Computed values

crystal	space group	system	method	remark	electron band mass [mₑ]
Ga4In2S3Se2Te	Cm	[010]–[001] shear strain: +4.5%	GLLB-SC	-	0.30
AuO6ScSr2	Fm-3m	-	SCAN	doubtful	0.52
C11H12FIN4O3	P1	P = 0.5 GPa	LDA	-	1.90
C4H20Cl6Ir2O6	P-1	+1.6% biaxial strain in the (001) plane	rev-vdW-DF2	doubtful	3.79
Li2Se2Sr	P-3m1	-	PBEsol	-	0.61
BaLaNiO6Sb	Cm	-	PBEsol	doubtful	1.72
AgSSeY	P2_1	P = 2 GPa	r2SCAN	-	0.47
CsSbTe2	R3m	-	r2SCAN	-	0.16
C4H10N2O4	P2_12_12_1	-1.5% equibiaxial strain in (001)	HSE06+D3	-	3.05
C8H7ClO2Ru	P-1	+3% biaxial strain in the (001) plane	rVV10	-	2.67
LuAuO2	R-3m	-	LDA	-	0.60
C26H26F2N2S3	P-1	-	PBEsol+D3(BJ)	-	3.20
AlAs2In2P	P3m1	P = 3 GPa	r2SCAN	-	0.09
CdPb3Se2Te2	R3m	on the lattice of MgPb3Se2Te2	r2SCAN	-	0.21
SbScSe3	P2_1/m	+1.6% equibiaxial strain in (001)	HSE06+D3	-	0.59
Ta4Os2NiPdSn4	I-4	+3% biaxial strain in the (001) plane	r2SCAN	doubtful	0.82